| crystal | symmetry | case | functional | result |
|---|---|---|---|---|
| La2Rh4GaAs3 | C222, No. 21 | platinum on the rhodium site (site 2 of 3), substitution level 1/12 | TM | density of states within about 0.4 eV of the Fermi level 0.663 states/eV per atom |
| Cs2ThBr5I | I4mm | neutral Br vacancy (3-fold site), 36-atom cell | DFT-HSE06 | mean outward shift of the defect site's first shell of neighbours -0.030 Å; largest shift of a host atom 0.962 Å |
| InTaO4 | C2/m, No. 12 | (001) surface plane, 13.2 Å thick film | DFT-PBEsol | ionization energy 8.30 eV |
| KCN | Cc, No. 9 | (010) surface plane, 8.7 Å thick film | DFT-HSE06 | computed smallest direct gap 6.664 eV |